Computed values

## YZnSn2 (P4/nmm), (001)-plane biaxial strain: +1%
r²SCAN results
lattice parameter a: 4.380 Å
unit-cell parameter c: 9.803 Å
theoretical density: 6.918 g/cm³
average nearest-neighbor distance: 2.965 Å
minimum distance from Sn to its nearest neighbors: 2.794 Å
maximum distance from Sn to its first-shell neighbors: 3.303 Å

## Rb2Zn2OSe2 (C2/m), +2% uniaxial strain along [100]
LDA results
cell volume per atom: 23 Å3/atom

## InGaSSe (R3m)
vdW-DF-cx results
cell volume per atom: 26 Å3/atom

## Mg2Al2S3Te2 (P-3m1)
r2SCAN+D3(BJ) results
conduction-band effective mass: 0.34 m0

## VInF3 (Pm-3m)
mTASK results
maximum site-projected spin moment: 2.807 μB

## MgVAsO2F8 (Cm)
rVV10 results
formation energy per atom: -2.5 eV atom⁻¹

## CN (Pnnm), -1% strain applied along the [010] axis
r²SCAN results
cell volume per atom: 6 Å3/atom

## SnGe4 (R3m), +1.6% strain applied along the [0001] axis
r²SCAN results
lowest Γ-point phonon frequency excluding acoustic modes (imaginary reported as negative): 40.15 cm⁻¹

## SrCd2O3 (Cmmm)
vdW-DF3-opt1 results
computed band gap: 0.0 eV

## Ag2CdGeTe2Se2 (C2), (100)-plane biaxial strain: +1.5%
evGW0@r2SCAN results
computed band gap: 0.5 eV

## LaSrMgIn (F-43m)
PET-OMat-S (machine-learned potential) results
formation energy per atom: -0.3 eV atom⁻¹

## MoTe2 (Pnnm)
PBEsol results
density of electronic states g(E) within roughly 0.2 eV on either side of the Fermi level: 0.301 states/eV per atom
orientationally averaged unscreened plasma frequency: 1.752 eV
bulk resistivity × MFP, directional mean: 66.06 10⁻¹⁶ Ω m²

## Mg3ZnTe4 (P-43m), (111)-plane biaxial strain: +1.5%
r²SCAN results
computed direct band gap: 2.253 eV

## Sb4O4TeS (Cmmm)
r²SCAN results
remark: without LO-TO splitting
highest-frequency Γ mode without LO–TO splitting: 435 cm⁻¹

## ZrHfN2 (Pmmn)
r2SCAN+D3(BJ) results
formation energy per atom: -2.0 eV atom⁻¹

## BaTiP2 (R-3m)
r²SCAN results
formation energy per atom: -1.1 eV atom⁻¹